| compound | space group | system | theory | result | observed |
|---|---|---|---|---|---|
| LiAlSi2C3 | P63/mmc, No. 194 | - | r²SCAN | crystal density 2.85 g/cc; E_coh 5.45 eV per atom | - |
| YWB4 | Pbam, No. 55 | - | r²SCAN | crystal density 8.25 g/cc; energy relative to the most stable decomposition products -44 meV atom⁻¹; E_coh 6.78 eV per atom | - |
| RbScF4 | Pmmn | - | r²SCAN | crystal density 3.46 g/cc; energy relative to the most stable decomposition products 23 meV atom⁻¹; E_coh 5.24 eV per atom | - |
| NaAgF2 | R-3m, No. 166 | - | r2SCAN+rVV10 | crystal density 5.38 g/cc; energy relative to the most stable decomposition products 10 meV atom⁻¹; E_coh 3.58 eV per atom | - |
| OsPt2Sb2As2Te2 | Pca21, No. 29 | - | r2SCAN+rVV10 | crystal density 10.83 g/cc; energy relative to the most stable decomposition products 50 meV atom⁻¹; E_coh 4.53 eV per atom | - |
| Lu3Sc2Ga3O12 garnet | - | - | r²SCAN | crystal density 7.13 g/cc; energy relative to the most stable decomposition products -2 meV atom⁻¹; E_coh 6.40 eV per atom | - |
| Ba4P2S | I-42d, No. 122 | - | r2SCAN+rVV10 | crystal density 4.71 g/cc; energy relative to the most stable decomposition products -34 meV atom⁻¹; E_coh 4.36 eV per atom | - |
| Pt2SiP6 | P21/c, No. 14 | - | r²SCAN | crystal density 7.09 g/cc; energy relative to the most stable decomposition products 25 meV atom⁻¹; E_coh 4.59 eV per atom | - |
| SmCu(CN2)2 | R-3m, No. 166 | - | r²SCAN | crystal density 3.69 g/cc; energy relative to the most stable decomposition products 215 meV atom⁻¹ | - |
| KCoO2 | P4/nmm, No. 129 | - | r²SCAN | crystal density 3.81 g/cc; energy relative to the most stable decomposition products 17 meV atom⁻¹; E_coh 4.28 eV per atom | density = 3.65 g/cm³ (tetragonal, powder, directly measured, not X-ray density) |
| Zr2NiPdSn2 | P-4m2, No. 115 | - | r²SCAN | crystal density 7.99 g/cc; energy relative to the most stable decomposition products 10 meV atom⁻¹; E_coh 5.24 eV per atom | - |
| Sn3O2F2 | Pbcn | - | r2SCAN+rVV10 | crystal density 5.85 g/cc; E_coh 4.40 eV per atom | - |
| Zr32O9N27 | R-3m, No. 166 | - | r²SCAN | crystal density 6.89 g/cc; E_coh 7.18 eV per atom; total DOS at the Fermi energy 0.158 per eV per atom | - |
| LiMg2AlTe4 | Pmn21 | no spin | r2SCAN+rVV10 | crystal density 3.88 g/cc; E_coh 3.29 eV per atom | - |
| InSiS3 | P-31m, No. 162 | - | optB86b-vdW | crystal density 3.63 g/cc; energy relative to the most stable decomposition products 2 meV atom⁻¹ | - |
| ZrTe | R-3m, No. 166 | - | r²SCAN | crystal density 6.94 g/cc; E_coh 4.88 eV per atom; total DOS at the Fermi energy 0.283 per eV per atom | - |